DFT results

YMg5Pt6 in P2/m was studied in r²SCAN, where its compression modulus equals 131 GPa. Within r²SCAN, Nb4VRu in P4/mmm is found to have a Fermi-level DOS projected onto Nb 4d orbitals (per eV per Nb atom) of 0.68, a Fermi-level DOS projected onto V 3d orbitals (per eV per V atom) of 1.20 and a Fermi-level DOS projected onto Ru 4d orbitals (per eV per Ru atom) of 0.41. Within r2SCAN+U+rVV10, K2MnBr4Cl2 in C2/m is found to have an electric field gradient Vzz at Cl of 18.5 ×10²¹ V/m², an EFG asymmetry (Cl) of 0.03, a magnitude of e²qQ/h at the Cl site of 36.5 MHz and a highest Cl NQR frequency of 18.3 MHz. Within r²SCAN, Sr5In4Al in P4/mmm is found to have a reflectivity (450 nm) of 64 %, a reflectivity (550 nm) of 55 %, a reflectivity (633 nm) of 63 % and a reflectivity (650 nm) of 64 %. Sc6GeSi2S3 in C2/m was studied in r²SCAN, where its bulk resistivity times mean free path along the axis where the product is largest equals 46.0 ×10⁻¹⁶ Ω m². TaMn4Ru in F-43m was studied in r²SCAN, where its density of states at the Fermi energy including spin-orbit interaction equals 0.65 per eV per atom and its cohesive energy Ec including the spin-orbit interaction equals 4.42 eV per atom. SrCuSbS3 in P21/m was studied in r²SCAN, where its electron effective mass m* equals 0.43 m0. Within r²SCAN, Zr4InC2 in R-3m is found to have an average atomic basin volume of zirconium from Bader analysis of 16.7 Å^3, an average atomic basin volume of indium from Bader analysis of 29.3 Å^3 and an average atomic basin volume of carbon from Bader analysis of 14.8 Å^3. Within HSE, Rb2Zr6O13 in C2/m is found to have a calculated smallest direct gap of 6.07 eV and a calculated band-gap energy (incl. SOC) of 6.05 eV. Within r²SCAN, Fe4Rh in C2/m is found to have a magnetic moment on the rhodium atom of 1.01 Bohr magnetons. CaPdPtGe2 in I-4m2 was studied in r²SCAN, where its distance between the nearest palladium and germanium atoms equals 2.50 angstrom, its distance between the nearest platinum and germanium atoms equals 2.50 angstrom and its distance between the nearest calcium and germanium atoms equals 3.30 angstrom. Within r²SCAN, La5Ga5Al2 in C2/m is found to have a L* (CIELAB colour) of 78, a CIELAB a* of 2, a b* (CIELAB color) of 2 and a chroma (C*ab) of 3. Within r²SCAN, LaRuGe2 in P21/m is found to have a distance between the nearest ruthenium and germanium atoms of 2.40 angstrom and a distance between the nearest lanthanum and germanium atoms of 3.11 angstrom. Within r²SCAN, Ta2CoRh in P4/mmm is found to have a L* (CIELAB colour) of 79, a CIELAB a* of 1, a b* (CIELAB color) of 2 and a chroma (C*ab) of 2. LaCu3In2 in Cmmm was studied in r²SCAN, where its number of electrons in occupied 5s states per In atom equals 1.1, its occupied In 5s band centre relative to EF equals -5.95 eV, its number of electrons in occupied 5p states per In atom equals 2.4 and its occupied In 5p band centre relative to EF equals -2.79 eV. Sr2Ca6Pt in Fm-3m was studied in r²SCAN, where its average net Bader charge per Sr atom equals 0.75 e, its average net Bader charge per Ca atom equals 0.32 e and its average net Bader charge per Pt atom equals -3.45 e. Within r²SCAN, HoCuGe in P63/mmc is found to have an electric field gradient Vzz at Cu of 6.87 ×10²¹ V/m², an EFG asymmetry (Cu) of 0.00, a magnitude of e²qQ/h at the Cu site of 36.5 MHz, a highest Cu NQR frequency of 18.3 MHz, an electric field gradient Vzz at Ge of 0.60 ×10²¹ V/m² and an EFG asymmetry (Ge) of 0.00. CeRh2As2 in P4/nmm was studied in r²SCAN, where its d(log moment)/d(log volume) equals 1.94 and its bulk modulus under hydrostatic loading equals 138 GPa. SrCoIrSi2 in I-4m2 was studied in r²SCAN, where its mean atomic volume equals 17 Å3/atom. alpha-barium pentafluoroaluminate was studied in r²SCAN, where its average atomic basin volume of barium from Bader analysis equals 22.9 Å^3, its average atomic basin volume of aluminum from Bader analysis equals 3.0 Å^3 and its average atomic basin volume of fluorine from Bader analysis equals 13.6 Å^3. Within r²SCAN, Zr3RhIr2 in Immm is found to have a plasma energy of 4.26 eV, a root-mean-square Fermi velocity of 5.23 ×10⁵ m/s, a resistivity–mean free path product (ρλ) of 15.1 ×10⁻¹⁶ Ω m², a minimum plasma frequency of 2.67 eV, a maximum plasma frequency of 5.22 eV and a ρ0λ along the best axis of 9.54 ×10⁻¹⁶ Ω m². TmRhAl in Pnma was studied in r²SCAN, where its reflectance trough wavelength equals 560 nm and its reflectance at the dip minimum equals 49 %. Within r²SCAN, K2UPuN4 in P2/m is found to have a number of electrons in occupied 6d states per Pu atom of 1.7, an occupied Pu 6d band center relative to the valence band maximum of -2.84 eV, a number of electrons in occupied 5f states per Pu atom of 5.0, an occupied Pu 5f band center relative to the valence band maximum of -1.02 eV, a number of electrons in occupied 2p states per N atom of 3.9 and an occupied N 2p band center relative to the valence band maximum of -2.36 eV. The Mössbauer signal from 193Ir nuclei in Y3Mg3Rh2Ir in P-62m was studied in r²SCAN, where its Ir isomer shift relative to Ir metal equals 1.87 mm/s. Y4GaN3 in P63/mmc was studied in r²SCAN, where its average interband contribution to Im(ε) in the 800–2500 nm range equals 13. Ag3InS3 in P21/c was studied in r²SCAN, where its mean atomic volume equals 22 Å3/atom. double perovskite Sr2CoUO6 was studied in r2SCAN+U, where its B/G equals 2.54, its compressional wave velocity equals 5.32 km s⁻¹, its transverse wave speed cT equals 2.70 km s⁻¹, its mean sound speed equals 3.03 km s⁻¹, its Debye temperature TD equals 376 K and its κ_min equals 1.0 W/m-K. Within r²SCAN, Rb2GdTmO4 in P-3m1 is found to have a distance between the nearest thulium and oxygen atoms of 2.29 angstrom, a distance between the nearest gadolinium and oxygen atoms of 2.33 angstrom and a distance between the nearest rubidium and oxygen atoms of 2.90 angstrom. Sr2CaTaO6 in P21/c was studied in r²SCAN, where its modulus of elasticity in shear equals 56.0 GPa, its E equals 145 GPa, its Poisson's ratio (μ) equals 0.29, its mass per unit volume equals 5.70 g/cm³, its bulk modulus under hydrostatic loading equals 116 GPa and its universal anisotropy index A^U equals 0.16. Within r²SCAN, Sr(SCN)2 (strontium thiocyanate) in C2/c is found to have a linear pressure coefficient of Eg of 13.9 meV/GPa, a calculated ∂Eg/∂(ln V) of -0.34 eV, a calculated direct band gap deformation potential ∂Eg,dir/∂ln V of 0.63 eV and a bulk modulus under hydrostatic loading of 24.7 GPa. Within r²SCAN, LaCuMnSe3 in P21/m is found to have a mh* along b of 0.62 m0, a hole effective mass along a of 6.3 m0 and an effective hole mass along the ab-plane normal of 37 m0. Within r2SCAN+rVV10, Cs2ReBr2Cl4 in I4/mmm is found to have a mean atomic volume of 31 Å3/atom.